Relaxed structures from a DFT study of Ta on Si's site at the Si core of the 90° Shockley partial in SiC (F-43m)

They can include metastable forms and reference structures, such as a clean host or a free molecule. Learned potentials proposed many of the starting structures, and made any amorphous part.

The defect in the dipole's cell (C288Si287Ta, net moment 1 μB), relaxed in r2SCAN:
576
Lattice="15.0888 -15.1411 0.0158 16.9147 15.1411 -0.0209 0 0 12.3218" pbc="T T T"
Si 17.458 -12.286 0.011
C 12.054 -10.415 0.01
Si 13.837 -9.779 0.01
C 8.438 -7.888 0.017
C 13.823 -7.883 0.007
Si 15.608 -7.254 0.006
C 15.644 -5.361 0.006
C 20.927 -5.383 0.006
Si 22.7 -4.787 0.022
Si 6.58 -4.704 0.008
Si 17.434 -4.733 0.004
C 22.754 -2.902 0.024
C 27.843 -2.916 0.007
C 17.544 -2.843 0.001
Si 2.864 -2.197 0.009
Si 14.07 -2.176 0.001
C 2.612 -0.309 0.031
C 14.318 -0.298 0.003
Si 0.808 0.321 0.003
Si 6.048 0.361 0.015
C 16.291 2.219 -0.003
C 27.269 2.157 0.005
Si 18.088 2.846 -0.006
Si 29.044 2.829 -0.006
Si 12.83 2.907 -0.003
C 18.156 4.736 0
C 23.548 4.679 0.029
C 12.868 4.771 0.004
Si 25.35 5.326 0.004
Si 14.631 5.383 0.003
Si 19.95 5.354 0.004
C 9.339 7.242 -0.004
C 14.635 7.259 0.005
C 19.961 7.251 0.002
Si 11.102 7.852 0.019
Si 16.398 7.89 -0.001
Si 21.748 7.882 0.007
C 11.08 9.715 0.047
C 16.358 9.776 -0.005
C 21.715 9.783 -0.005
Si 12.825 10.356 0.005
Si 18.121 10.409 -0.008
C 18.022 12.298 -0.016
Si 14.468 12.908 -0.018
Si 10.927 0.499 0.147
Si 23.546 2.754 0.065
Si 24.524 -2.324 0.17
C 25.058 -0.5 0.605
Si 8.839 0.485 1.156
C 26.591 -0.494 1.316
C 9.187 -2.837 1.443
C 13.053 -12.935 1.547
C 14.738 -10.406 1.549
C 20.032 -10.37 1.531
Si 16.506 -9.771 1.548
C 11.129 -7.888 1.547
C 16.491 -7.884 1.546
C 21.776 -7.885 1.538
Si 12.929 -7.256 1.549
Si 18.262 -7.251 1.544
Si 23.546 -7.295 1.549
C 18.292 -5.369 1.544
C 7.507 -5.342 1.548
C 12.964 -5.348 1.548
Si 20.068 -4.754 1.546
Si 9.307 -4.718 1.511
Si 14.774 -4.725 1.547
C 20.153 -2.87 1.54
Si 16.707 -2.2 1.541
Ta 11.193 -2.126 1.488
C 22.176 -0.382 1.489
C 16.949 -0.314 1.526
Si 18.771 0.313 1.498
Si 30.173 0.312 1.511
C 3.261 2.228 1.533
C 18.967 2.2 1.528
C 8.45 2.304 1.466
C 13.681 2.261 1.541
Si 20.798 2.802 1.534
Si 4.985 2.9 1.517
Si 10.201 2.943 1.519
Si 15.447 2.873 1.54
C 20.844 4.705 1.543
C 26.244 4.664 1.539
C 10.22 4.795 1.536
C 15.506 4.752 1.542
Si 6.699 5.397 1.508
Si 11.989 5.384 1.543
Si 17.281 5.376 1.541
C 22.654 7.237 1.55
C 17.29 7.264 1.541
Si 13.746 7.875 1.547
Si 19.068 7.892 1.54
C 13.711 9.751 1.548
C 19.033 9.787 1.536
Si 15.459 10.396 1.536
Si 20.81 10.427 1.535
C 15.367 12.281 1.524
Si 17.104 12.93 1.523
C 16.885 14.822 1.518
Si 14.815 -12.296 1.55
Si 11.131 -9.807 1.552
Si 7.525 -7.255 1.56
C 23.541 -5.446 1.559
Si 25.29 -4.838 1.625
C 3.809 -2.817 1.555
C 14.886 -2.831 1.551
Si 21.927 -2.273 1.554
Si 26.964 -2.329 1.555
Si 5.587 -2.15 1.564
C 5.331 -0.261 1.61
C 11.853 -0.16 1.605
Si 3.478 0.342 1.563
Si 13.572 0.387 1.569
Si 26.27 2.726 1.552
Si 22.649 5.32 1.568
C 11.987 7.246 1.556
C 25.263 -2.995 1.714
C 24.386 2.106 1.657
Si 23.923 0.231 1.869
C 9.131 -0.324 2.867
Si 8.528 -2.14 3.03
C 29.277 -0.336 3.011
Si 21.346 0.268 3.019
Si 27.402 0.264 2.963
Si 7.584 2.939 3.011
C 7.582 4.796 3.042
C 15.715 -12.926 3.089
Si 17.465 -12.287 3.092
C 12.051 -10.423 3.089
C 17.395 -10.403 3.087
Si 13.834 -9.783 3.088
Si 19.151 -9.762 3.081
C 8.437 -7.891 3.097
C 13.823 -7.886 3.087
C 19.132 -7.889 3.082
Si 15.608 -7.255 3.086
Si 20.896 -7.276 3.08
Si 10.233 -7.238 3.086
C 15.645 -5.364 3.085
C 20.904 -5.418 3.085
C 10.246 -5.31 3.07
Si 22.669 -4.847 3.092
Si 6.631 -4.654 3.096
Si 12.075 -4.71 3.09
Si 17.433 -4.734 3.084
C 22.677 -3.02 3.089
C 27.846 -2.903 3.102
C 17.54 -2.846 3.082
C 6.602 -2.682 3.104
Si 2.857 -2.199 3.09
Si 14.047 -2.17 3.098
Si 19.331 -2.223 3.078
C 2.622 -0.308 3.087
C 14.329 -0.296 3.12
C 19.553 -0.335 3.057
Si 0.821 0.323 3.07
Si 16.128 0.33 3.091
Si 10.893 0.382 3.094
C 16.297 2.218 3.079
C 21.662 2.156 3.097
C 27.244 2.163 3.065
C 5.828 2.343 3.068
C 11.021 2.263 3.065
Si 18.095 2.844 3.074
Si 29.033 2.818 3.061
Si 12.8 2.869 3.076
C 12.85 4.746 3.084
C 18.162 4.737 3.079
C 23.545 4.678 3.129
Si 25.351 5.323 3.088
Si 9.343 5.398 3.072
Si 14.622 5.37 3.082
Si 19.957 5.357 3.083
C 14.628 7.25 3.085
C 9.337 7.252 3.081
C 19.972 7.262 3.08
Si 11.106 7.848 3.101
Si 16.394 7.885 3.081
Si 21.763 7.898 3.086
C 11.089 9.7 3.129
C 16.355 9.772 3.077
C 21.747 9.822 3.077
Si 12.824 10.359 3.094
Si 18.118 10.407 3.074
C 18.018 12.295 3.065
Si 14.462 12.917 3.056
C 12.2 -2.794 3.173
Si 6.023 0.492 3.207
Si 23.535 2.755 3.186
Si 24.358 -2.349 3.267
C 23.847 -0.515 3.731
Si 8.133 0.49 4.239
C 22.309 -0.503 4.405
C 26.734 -0.38 4.548
C 8.447 2.308 4.544
C 13.039 -12.939 4.622
Si 14.809 -12.301 4.627
C 14.735 -10.41 4.629
C 20.031 -10.367 4.629
Si 11.149 -9.783 4.631
Si 16.504 -9.775 4.627
C 11.138 -7.876 4.625
C 16.488 -7.887 4.626
C 21.778 -7.883 4.62
Si 12.934 -7.251 4.627
Si 18.259 -7.256 4.622
Si 23.546 -7.284 4.637
Si 7.54 -7.236 4.638
C 12.969 -5.353 4.625
C 18.287 -5.376 4.624
C 23.543 -5.429 4.644
C 7.541 -5.305 4.633
Si 20.062 -4.768 4.623
Si 9.357 -4.668 4.626
Si 14.776 -4.726 4.625
C 20.139 -2.894 4.621
C 3.792 -2.834 4.627
C 14.897 -2.837 4.629
C 9.39 -2.74 4.619
Si 21.909 -2.329 4.612
Si 26.959 -2.272 4.632
Si 5.555 -2.15 4.635
Si 16.709 -2.201 4.625
C 16.954 -0.316 4.626
Si 3.421 0.335 4.644
Si 13.45 0.349 4.649
Si 18.753 0.316 4.606
Si 30.152 0.309 4.57
C 3.255 2.228 4.621
C 13.642 2.228 4.621
C 18.955 2.206 4.618
Si 20.78 2.819 4.622
Si 26.34 2.805 4.638
Si 4.982 2.905 4.618
Si 10.198 2.911 4.601
Si 15.429 2.851 4.617
C 15.495 4.738 4.621
C 20.841 4.72 4.628
C 26.28 4.709 4.623
C 10.215 4.774 4.61
Si 22.647 5.339 4.649
Si 6.701 5.396 4.592
Si 11.984 5.375 4.626
Si 17.276 5.367 4.619
C 11.986 7.239 4.638
C 17.287 7.256 4.62
C 22.661 7.257 4.631
Si 13.746 7.87 4.627
Si 19.066 7.885 4.62
C 13.713 9.743 4.628
C 19.029 9.779 4.614
Si 15.458 10.397 4.616
Si 20.805 10.419 4.616
C 15.365 12.287 4.602
Si 17.105 12.932 4.602
C 16.887 14.824 4.584
Si 25.299 -4.827 4.683
C 25.278 -2.975 4.739
Si 11.295 -2.137 4.682
C 5.168 -0.284 4.677
C 11.584 -0.256 4.699
C 24.559 2.14 4.742
Si 24.99 0.258 4.954
C 7.832 -0.288 5.957
Si 21.519 0.259 6.049
Si 8.312 -2.142 6.096
C 19.643 -0.338 6.104
C 29.36 -0.339 6.126
Si 27.567 0.263 6.082
C 21.694 2.158 6.138
C 5.876 2.254 6.143
Si 7.592 2.927 6.099
C 7.581 4.785 6.125
Si 9.344 5.39 6.148
C 18.023 12.298 6.147
Si 14.467 12.908 6.143
C 15.709 -12.927 6.17
Si 17.459 -12.286 6.171
C 12.055 -10.415 6.172
C 17.395 -10.398 6.168
Si 13.837 -9.779 6.171
Si 19.149 -9.745 6.162
C 8.441 -7.882 6.178
C 13.823 -7.883 6.168
C 19.137 -7.871 6.163
Si 15.608 -7.254 6.167
Si 20.907 -7.257 6.161
Si 10.239 -7.242 6.166
C 15.644 -5.362 6.167
C 20.928 -5.383 6.166
C 10.269 -5.329 6.153
Si 22.7 -4.787 6.183
Si 6.594 -4.696 6.173
Si 12.086 -4.713 6.166
Si 17.434 -4.734 6.164
C 22.754 -2.902 6.184
C 27.843 -2.916 6.168
C 6.516 -2.806 6.168
C 12.193 -2.822 6.179
C 17.545 -2.845 6.164
Si 2.865 -2.196 6.173
Si 14.037 -2.193 6.167
Si 19.343 -2.221 6.154
C 2.616 -0.308 6.191
C 14.301 -0.31 6.167
Si 0.81 0.322 6.164
Si 16.102 0.326 6.154
Si 6.055 0.36 6.174
C 16.283 2.214 6.159
C 27.269 2.157 6.167
C 11.075 2.354 6.155
Si 18.084 2.844 6.156
Si 23.547 2.756 6.227
Si 29.044 2.829 6.155
Si 12.828 2.904 6.161
C 18.155 4.735 6.162
C 23.55 4.682 6.19
C 12.868 4.768 6.166
Si 25.352 5.33 6.166
Si 14.63 5.38 6.164
Si 19.95 5.355 6.166
C 9.338 7.243 6.158
C 14.634 7.257 6.167
C 19.964 7.253 6.163
Si 11.102 7.853 6.18
Si 16.398 7.889 6.161
Si 21.753 7.887 6.168
C 11.079 9.715 6.208
C 16.359 9.775 6.157
C 21.725 9.788 6.158
Si 12.825 10.356 6.166
Si 18.122 10.409 6.154
Si 24.524 -2.324 6.331
Si 10.92 0.511 6.303
C 25.058 -0.5 6.766
Si 8.819 0.504 7.327
C 26.591 -0.493 7.477
C 9.406 -2.732 7.612
C 8.45 2.317 7.626
C 13.053 -12.935 7.707
Si 14.815 -12.296 7.71
C 14.739 -10.407 7.709
C 20.031 -10.369 7.69
Si 11.132 -9.805 7.713
Si 16.507 -9.772 7.708
C 11.13 -7.887 7.709
C 16.491 -7.884 7.706
C 21.776 -7.885 7.698
Si 12.93 -7.255 7.709
Si 18.263 -7.252 7.704
Si 23.545 -7.293 7.71
Si 7.543 -7.231 7.72
C 12.966 -5.352 7.709
C 18.293 -5.37 7.704
C 23.541 -5.445 7.719
C 7.546 -5.297 7.709
Si 20.069 -4.755 7.706
Si 9.364 -4.661 7.671
Si 14.773 -4.728 7.708
C 20.154 -2.871 7.701
C 3.818 -2.813 7.716
C 14.883 -2.835 7.71
Si 21.928 -2.273 7.714
Si 26.964 -2.329 7.716
Si 16.702 -2.202 7.701
Si 5.603 -2.145 7.729
Si 11.335 -2.146 7.692
C 22.177 -0.382 7.65
C 16.944 -0.316 7.687
Si 3.48 0.343 7.723
Si 13.506 0.333 7.722
Si 18.769 0.312 7.659
Si 30.173 0.312 7.671
C 3.261 2.228 7.693
C 13.651 2.223 7.702
C 18.965 2.2 7.689
Si 26.27 2.727 7.713
Si 20.799 2.805 7.694
Si 4.984 2.902 7.676
Si 15.429 2.853 7.702
Si 10.2 2.951 7.686
C 15.496 4.739 7.703
C 20.848 4.71 7.704
C 26.245 4.666 7.7
C 10.219 4.799 7.699
Si 22.655 5.329 7.729
Si 6.698 5.398 7.667
Si 11.989 5.383 7.705
Si 17.275 5.369 7.702
C 11.987 7.245 7.717
C 17.289 7.26 7.702
C 22.666 7.253 7.711
Si 13.745 7.874 7.708
Si 19.068 7.891 7.702
C 13.71 9.75 7.709
C 19.036 9.787 7.697
Si 15.458 10.396 7.697
Si 20.815 10.431 7.696
C 15.366 12.281 7.684
Si 17.103 12.93 7.684
C 16.886 14.822 7.678
Si 25.29 -4.838 7.786
C 5.337 -0.258 7.771
C 11.761 -0.294 7.752
C 24.387 2.107 7.818
C 25.263 -2.995 7.875
Si 23.924 0.232 8.03
C 9.097 -0.277 9.056
Si 27.402 0.264 9.124
C 15.715 -12.926 9.249
C 12.051 -10.423 9.249
C 17.395 -10.402 9.248
Si 13.835 -9.784 9.248
Si 19.151 -9.762 9.241
C 13.824 -7.89 9.246
C 19.132 -7.889 9.243
Si 15.608 -7.256 9.246
Si 20.896 -7.276 9.241
Si 10.235 -7.232 9.245
C 15.646 -5.365 9.246
C 20.904 -5.418 9.246
C 10.254 -5.303 9.233
Si 12.078 -4.705 9.246
Si 17.434 -4.735 9.244
C 17.542 -2.848 9.24
Si 2.856 -2.199 9.246
Si 19.332 -2.224 9.237
Si 8.594 -2.103 9.182
C 2.621 -0.307 9.246
C 19.554 -0.335 9.216
C 29.277 -0.336 9.171
Si 0.821 0.323 9.23
Si 16.114 0.326 9.246
Si 21.346 0.269 9.179
C 11.016 2.244 9.219
C 16.291 2.214 9.239
C 27.245 2.163 9.225
C 5.823 2.35 9.229
Si 18.091 2.842 9.234
Si 29.033 2.818 9.221
Si 7.58 2.945 9.176
Si 12.792 2.859 9.238
C 12.847 4.739 9.244
C 18.161 4.736 9.239
C 7.58 4.8 9.202
Si 25.352 5.327 9.248
Si 9.341 5.402 9.234
Si 14.619 5.365 9.243
Si 19.957 5.358 9.243
C 14.627 7.246 9.246
C 9.337 7.254 9.242
C 19.975 7.264 9.241
Si 16.393 7.883 9.241
Si 21.769 7.905 9.246
C 16.355 9.771 9.237
C 21.757 9.829 9.237
Si 18.118 10.406 9.234
C 18.017 12.296 9.223
Si 14.462 12.917 9.216
Si 17.465 -12.287 9.253
C 8.441 -7.884 9.258
Si 22.669 -4.846 9.253
Si 6.646 -4.637 9.255
C 22.678 -3.02 9.251
C 27.846 -2.903 9.263
C 12.165 -2.804 9.25
C 6.637 -2.67 9.252
Si 14.031 -2.185 9.251
C 14.307 -0.304 9.272
Si 10.871 0.358 9.252
C 21.663 2.157 9.257
Si 23.535 2.757 9.346
C 23.547 4.681 9.29
Si 11.105 7.848 9.262
C 11.089 9.7 9.29
Si 12.824 10.359 9.255
Si 24.358 -2.348 9.428
Si 6.014 0.499 9.375
C 23.848 -0.514 9.892
Si 8.106 0.508 10.413
C 22.309 -0.502 10.565
C 26.735 -0.38 10.709
Si 30.152 0.309 10.731
C 8.44 2.318 10.711
C 16.887 14.824 10.744
C 13.039 -12.939 10.783
Si 14.809 -12.301 10.788
C 14.735 -10.41 10.79
C 20.03 -10.365 10.791
Si 11.149 -9.784 10.79
Si 16.504 -9.775 10.788
C 11.139 -7.876 10.784
C 16.488 -7.887 10.788
C 21.778 -7.883 10.782
Si 12.936 -7.256 10.784
Si 18.259 -7.256 10.784
Si 23.546 -7.284 10.798
Si 7.54 -7.235 10.799
C 12.973 -5.361 10.778
C 18.288 -5.376 10.785
C 23.543 -5.429 10.806
C 7.542 -5.303 10.795
Si 20.062 -4.768 10.784
Si 25.299 -4.827 10.844
Si 9.356 -4.664 10.783
Si 14.778 -4.728 10.785
C 20.139 -2.894 10.782
C 3.789 -2.834 10.778
C 14.899 -2.835 10.782
C 9.389 -2.736 10.783
Si 21.909 -2.329 10.772
Si 26.959 -2.272 10.793
Si 16.711 -2.201 10.779
Si 5.551 -2.148 10.781
Si 11.283 -2.133 10.779
C 5.159 -0.283 10.84
C 16.953 -0.316 10.779
Si 3.416 0.335 10.806
Si 18.752 0.316 10.762
Si 13.451 0.35 10.806
C 3.253 2.229 10.782
C 13.643 2.228 10.781
C 18.956 2.206 10.777
Si 20.78 2.819 10.781
Si 26.34 2.805 10.798
Si 4.979 2.908 10.781
Si 10.196 2.907 10.756
Si 15.429 2.851 10.778
C 15.495 4.738 10.782
C 20.841 4.72 10.788
C 26.28 4.709 10.782
C 10.214 4.772 10.767
Si 22.647 5.339 10.81
Si 6.7 5.397 10.755
Si 11.982 5.373 10.786
Si 17.275 5.367 10.78
C 11.985 7.238 10.798
C 17.287 7.256 10.78
C 22.661 7.257 10.792
Si 13.745 7.869 10.787
Si 19.066 7.886 10.78
C 13.713 9.743 10.788
C 19.029 9.779 10.773
Si 15.458 10.397 10.776
Si 20.804 10.42 10.773
C 15.365 12.287 10.762
Si 17.105 12.932 10.762
C 25.278 -2.975 10.901
C 11.596 -0.257 10.85
C 24.559 2.14 10.902
Si 24.99 0.258 11.115
C 7.821 -0.286 12.123
C 12.244 -2.845 12.246
Si 8.258 -2.149 12.247
Si 21.519 0.259 12.209
Si 27.568 0.263 12.242
C 15.709 -12.927 12.331
C 17.395 -10.398 12.33
Si 19.149 -9.745 12.324
C 19.137 -7.871 12.325
Si 20.907 -7.257 12.323
Si 10.236 -7.249 12.325
C 10.261 -5.335 12.314
Si 12.087 -4.741 12.318
C 6.478 -2.812 12.311
Si 19.343 -2.22 12.314
C 19.642 -0.338 12.263
C 29.36 -0.339 12.287
Si 16.114 0.332 12.31
C 21.694 2.157 12.298
C 5.872 2.255 12.305
C 11.074 2.355 12.304
Si 7.59 2.927 12.266
C 7.58 4.785 12.289
Si 9.344 5.387 12.308
